Calculated properties

Compound; Case; Functional; Nearest Co neighbour distance from the Ta solute [Å]; Nearest Si neighbour distance from the Ta solute [Å]; Atoms-in-molecules (AIM) charge of the Ta solute atom [e]; Ta solute Voronoi volume [Å³]
substitutional Ta on the Si sublattice at the Σ5 (310)/[001] STGB in fluorite CoSi2; ground-state solute position, one solute per 0.89 nm² of boundary; DFT (r2SCAN); 2.53; 2.54; 1.23; 14.6